Formula, System, Functional, Remark, Result
Si monovacancy near the interface between Al2O3 and Si(001), "0.2 Å into the Si from interface 1, the upper (001) face of Si against Al2O3, at a site bonded to 2 O + 2 Si", TASK, one site in one model; one charge is only metastable; includes a wider rearrangement of the stack; its rebonding leaves an atom further out short of a bond; not converged with the cell's size; the same calculation in HSE06 missed its lab check, transition level above valence band of Si (0/-1) 1.77 eV
H interstitial near the Si(110) interface with SiO2, "host a-SiO2, depth from interface 1: 1.3 Å, bonded neighbors: 2 Si at q = +1, 1 Si at q = -1", HISS, one site in one model; a metastable level in HSE06; its rebonding leaves an atom further out short of a bond; the same calculation in HSE06 missed its lab check, transition level above valence band of Si (0/-1) 0.98 eV
P_Si point defect near the HfO2/Si(001) interface, "at a depth of 3.1 Å in Si, measured from interface 1 between its upper (001) face and HfO2", HISS, one site in one model; one charge is only metastable; the same calculation in HSE06 missed its lab check, transition level above valence band of Si (+1/0) 1.47 eV; transition level above valence band of Si (0/-1) 1.72 eV
V_O near the interfaces of a Hf0.5Zr0.5O2/SiO2 bilayer on Si(001), "2.7 Å into the amorphous Hf0.5Zr0.5O2 from interface 2, the first interface of SiO2 with Hf0.5Zr0.5O2, at a site bonded to 1 Hf + 2 Zr", HSE06 hybrid DFT, one site in one model; a metastable level; this method missed its lab check, transition level above valence band of Si (+1/0) 0.84 eV; transition level below conduction band of Si (+1/0) 0.29 eV; transition level above valence band of amorphous SiO2 (+1/0) 4.31 eV; transition level below conduction band of amorphous SiO2 (+1/0) 3.16 eV; transition level above valence band of amorphous Hf0.5Zr0.5O2 (+1/0) 3.98 eV; transition level below conduction band of amorphous Hf0.5Zr0.5O2 (+1/0) 1.32 eV
P_Si + H near the Si4O5N2/Si(001) interface, "d_int = 7.7 Å (in Si, from interface #1)", HSE06 hybrid DFT, one site in one model; a metastable level; its depth differs with its charge; this method missed its lab check, transition level above valence band of Si (+2/+1) 0.44 eV; transition level above valence band of Si (+1/0) 0.06 eV
interstitial Si near the interface of HfO2/SiO2 on Si(001), "2.2 Å into the amorphous SiO2 from interface 2, the first interface of SiO2 with HfO2, bonded to 4 O at charge +2, bonded to 2 O at charge 0", TASK, one site in one model; includes a wider rearrangement of the stack; the defect moves or rebonds away from this site; not converged with the cell's size; its depth differs with its charge; the same calculation in HSE06 missed its lab check, transition level above valence band of Si (+2/0) 0.64 eV